Computed values

| Crystal | Space group | System | Method | Remark | Magnetic moment per atom [μB/atom] |
|---|---|---|---|---|---|
| CrS | P6₃/mmc, #194 | in the CrSe lattice | PBEsol+SOC | - | 1.81 |
| Fe₄Co₃Ni | Pmmm, #47 | - | SCAN | - | 2.27 |
| Co₁₀NiPtAl₄ | Imm2, #44 | uniaxial strain ∥ [100]: -3% | SOGGA | - | 0.81 |
| tetragonal Ca₃Mn₂O₇ | - | - | HSE06 hybrid DFT | not the ground state | 0.50 |
| MnPtP | P4/nmm | - | r2SCAN+rVV10 | - | 1.33 |
| Mo₂TiCrN₄ | Imma, #74 | in the Hf₂TiCrN₄ lattice | GGA-PBEsol | - | 0.37 |
| BaRu₂SnO₆ | P4/mmm, #123 | - | r2SCAN+rVV10 | - | 0.43 |
| MnIr₂Zn | Fm3̄m, #225 | - | AM05 | not the ground state | 0.78 |